Calculated properties

With r²SCAN+rVV10 with HSE06 band edges, we obtain for the 2D heterostructure PtSeS/ZrSeS an electron barrier from the lower sheet into the upper of 0.268 eV.

With r²SCAN+rVV10 with HSE06 band edges, we obtain for BiOBr on ZrSe3 an electron barrier from the lower sheet into the upper of -0.292 eV.

With r²SCAN+rVV10 with HSE06 band edges, we obtain for the 2D heterostructure WSi2N4/WSTe an electron barrier from the lower sheet into the upper of -0.0510 eV.

Calculations on the 2D heterostructure lanthanum oxychloride/germanium selenide with r²SCAN+rVV10 with HSE06 band edges yield an electron barrier from the lower sheet into the upper of 0.990 eV.

With r²SCAN+rVV10 with HSE06 band edges, we obtain for the 2D heterostructure tin monosulfide/PbBi2Te4 an electron barrier from the lower sheet into the upper of 1.87 eV.

Calculations on the 2D heterostructure tungsten ditelluride/MoSi2N4 with r²SCAN+rVV10 with HSE06 band edges yield an electron barrier from the lower sheet into the upper of 0.0511 eV.

Calculations on the 2D heterostructure SrFI/MoSSe with r²SCAN+rVV10 with HSE06 band edges yield an electron barrier from the lower sheet into the upper of 1.84 eV.

Calculations on the 2D heterostructure cadmium bromide/MoSTe with r²SCAN+rVV10 with HSE06 band edges yield an electron barrier from the lower sheet into the upper of -0.295 eV.

Calculations on the 2D heterostructure MoSTe/palladium disulfide with r²SCAN+rVV10 with HSE06 band edges yield an electron barrier from the lower sheet into the upper of 0.677 eV.

Calculations on the 2D heterostructure lanthanum oxychloride/lead iodide with r²SCAN+rVV10 with HSE06 band edges yield an electron barrier from the lower sheet into the upper of 2.10 eV.

Calculations on the 2D heterostructure lead(II) oxide/ZnPS3 with r²SCAN+rVV10 with HSE06 band edges yield an electron barrier from the lower sheet into the upper of 1.54 eV.

With r²SCAN+rVV10 with HSE06 band edges, we obtain for the 2D heterostructure lanthanum oxychloride/WSSe an electron barrier from the lower sheet into the upper of 1.10 eV.

With r²SCAN+rVV10 with HSE06 band edges, we obtain for the 2D heterostructure bismuth telluride/hafnium nitride bromide an electron barrier from the lower sheet into the upper of -0.956 eV.

Calculations on the 2D heterostructure zirconium disulfide/molybdenum disulfide with r²SCAN+rVV10 with HSE06 band edges yield an electron barrier from the lower sheet into the upper of -0.825 eV.

Calculations on the 2D heterostructure aluminum oxychloride/gallium selenide with r²SCAN+rVV10 with HSE06 band edges yield an electron barrier from the lower sheet into the upper of 1.95 eV.

With r²SCAN+rVV10 with HSE06 band edges, we obtain for the 2D heterostructure antimonene/zirconium diselenide (remark: unreliable, as it has next to no gap) an electron barrier from the lower sheet into the upper of 1.23 eV.